Calculated properties

formula & space group & method & remark & ΔH_f [eV atom⁻¹] \\
\hline
C₅H₅NTe₃ & P1̄ & optPBE-vdW & doubtful: it includes the strain energy of another functional's geometry & 0.29 \\
HgCu₂Sc₃ & P4/mmm & PET-OMAD-S (machine-learned potential) & - & -0.36 \\
Ni₇Nb & Fm3̄m & LDA & doubtful: it includes the strain energy of another functional's geometry & -0.11 \\
CdZn7S8 & P3m1 & r²SCAN & - & -0.94 \\
BaAg4Sn & F-43m & PET-OMat-S (machine-learned potential) & - & -0.21 \\
Rh₅Hf₃ & Pbam & PET-OMAD-S (machine-learned potential) & - & -0.90 \\
Zn₇S₅SeTe & R3m & GGA-PBEsol & - & -0.69 \\
TiV3Co4Ge4 & Pm & r²SCAN & - & -0.33 \\